Simulation summary

Q: What does vdW-DF3-opt1 give for trigonal Nb2SSeTe2 (space group P3m1) (P3m1 order with 4% unlike pairs) (remark: doubtful: it includes the strain energy of another functional's geometry)?
A: The ΔE relative to the P3m1 ordered structure (8% unlike pairs) is 12.97 meV atom⁻¹.